First-principles data

Li2AgGaSiS5 in P21 by HSE06 hybrid DFT => volume 20.4 Å³/atom